Calculated properties

compound, symmetry, method, remark, magnetic moment per atom [μB/atom]
SrIr2O5, Cmcm, r2SCAN, -, 0.00
Pd2AuGaO5, P-3m1, r2SCAN, the magnetic order is undecided, 0.00
Ba3HfO5, Immm, r2SCAN, -, 0.00
calcium sulphate, Cm, r2SCAN, -, 0.00
MgVO2, C2/m, r2SCANh, -, 0.00
Ru2WO6, P4_2/mnm, r2SCAN+U, -, 0.00
LiBa4LaIr2O12, R-3m, r2SCAN, -, 0.00
HfInBiSe, P-3m1, r2SCAN+rVV10, -, 0.00
Bi2Se5, P-3, r2SCAN+rVV10, -, 0.00
ZrTi2Nb2N5, P-6m2, r2SCAN, the magnetic order is undecided, 0.07
Cu3Nb2N3S, Pc, r2SCAN+rVV10, -, 0.00
Si8C7ONH, P3m1, r2SCAN, -, 0.00
copper(II) tantalate, P2_1/c, r2SCAN, -, 0.00
B4N4Se3, P2, r2SCAN, -, 0.00
Al6WO12, R32, HSE06, -, 0.00
Nb3Mo, Fm-3m, r2SCAN, -, 0.00
Zr2IrSn, Fm-3m, r2SCAN, the magnetic order is undecided, 0.13
WSb2Se5, P63/mmc, r2SCAN+rVV10, -, 0.00
Ti2CuSn, P4/mmm, r2SCAN, -, 0.00
AIS, I4_1/amd, r2SCAN, -, 0.00
Mn13Si2, Cmmm, r2SCAN, -, 0.24
CuZr2MoN4, P-1, r2SCAN, -, 0.00
BiCoGeO5, P2_1/c, r2SCAN+U+rVV10, -, 0.50
CoNiSi, Pnma, r2SCAN, the magnetic order is undecided, 0.00
Ti3RePt, I4mm, PBEsol, -, 0.00
CrFeNi2, P-1, r2SCAN, -, 1.09
PtCu2P2, I4/mcm, r2SCAN+rVV10, -, 0.00
CuNbO3(CO2), P21, r2SCAN+rVV10, -, 0.00
Na2BiIO6, R-3, r2SCAN+rVV10, -, 0.00
Co2Pd2Te, Fdd2, PBEsol, -, 0.65
ZrCo4Ge2, P42/mnm, PBEsol, the magnetic order is undecided, 0.26
MgSc2O4, P4_122, r2SCAN+U, -, 0.00